Compound & Symmetry & Case & Method & Remark & Conduction-band effective mass [m0] \\
\hline
Br$_{6}$CaLi$_{2}$Mg & #146 & - & DFT (r2SCAN) & - & 0.36 \\
InTaO4 & C2 & - & DFT (PBEsol) & - & 1.36 \\
Sc5AgSe8 & F-43m & - & DFT (r2SCAN) & - & 0.65 \\
Cd3SSeTe & Cc & - & DFT (LDA) & - & 0.05 \\
CdPb$_{4}$S$_{5}$ & #71 & - & vdW-DF2 & doubtful & 0.22 \\
La$_{2}$LuO$_{6}$Y & #146 & - & DFT (PBEsol) & - & 0.55 \\
PSi & #160 & - & HLE17 & - & 0.38 \\
CdGeK$_{2}$Se$_{4}$ & #121 & - & DFT (PBEsol) & - & 0.44 \\
AuGaTe$_{2}$ & #72 & ultrathin sheet, 1L & SCAN & - & 0.21 \\
Ag$_{3}$AsS$_{3}$ & #161 & - & DFT (r2SCAN) & doubtful & 0.47 \\
PtS$_{4}$Se$_{2}$Sn$_{2}$ & #8 & ultrathin sheet, 1L & GLLB-SC & - & 0.84 \\
Po$_{3}$Ra$_{2}$Sr & #164 & - & DFT (r2SCAN) & - & 0.37 \\
MoTe$_{2}$ & #187 & - & OFR2 & - & 0.58 \\
TeSe2 & C2/m & sheet, 1 layer & r2SCAN+D3(BJ) & - & 0.32 \\
BO$_{3}$Sb & #2 & - & r2SCAN+D3(BJ) & - & 1.28 \\
Pb3CdSSe3 & Imm2 & sheet, 2 layers & r2SCAN+rVV10 & - & 0.25 \\
CsHg2TlTe3Se & P1 & - & DFT (PBEsol) & - & 0.33 \\
Mg$_{2}$P$_{4}$SiSn & #82 & - & DFT (PBEsol) & doubtful & 0.60 \\
CrPS3Te & C2/m & sheet, 2 layers & DFT (LDA) & - & 0.53 \\
Be$_{2}$CdHgTe$_{4}$ & #121 & - & DFT (PBEsol) & - & 0.26 \\
CdSe$_{2}$Te$_{3}$Zn$_{4}$ & #8 & - & vdW-DF2 & - & 0.06 \\
Cd4ZnS5 & R3m & - & DFT (LDA) & - & 0.12 \\
As$_{4}$Fe$_{4}$Se$_{3}$Te & #1 & - & DFT (r2SCAN) & doubtful & 1.96 \\
AgFrLi$_{2}$S$_{2}$ & #12 & - & rSCAN & - & 0.45 \\
CHf$_{2}$N$_{4}$ & #164 & - & hybrid DFT (HSE06) & - & 0.89 \\
CoCl3 & R-3 & sheet, 3 layers & DFT (LDA) & doubtful & 6.60 \\
Ag$_{2}$I$_{6}$Te & #148 & - & r2SCAN+rVV10 & - & 1.42 \\
F$_{3}$HMg$_{8}$N$_{4}$ & #166 & - & DFT (r2SCAN) & - & 1.34 \\
Hf$_{3}$SSe$_{5}$ & #8 & - & r2SCAN+D3(BJ) & doubtful & 0.51 \\
Ga6NP3As2 & Pm & - & mTASK & doubtful: the gap is so narrow that the bands may be inverted & 0.09 \\
I$_{6}$InY & #5 & - & MS1 & doubtful & 0.84 \\
Bi$_{2}$O$_{2}$Sr$_{2}$Te$_{3}$ & #12 & - & r2SCAN+D4 & doubtful & 0.34 \\